compound	space group	case	functional	result
Ti5Te	Cmmm	(1 0 0) facet, 4.0 Å film	r2SCAN	surface energy 1.52 J/m2
Ca3YPt4	I4/mmm	-	r2SCAN	density of states within about 0.4 eV of the Fermi level 0.291 states/eV per atom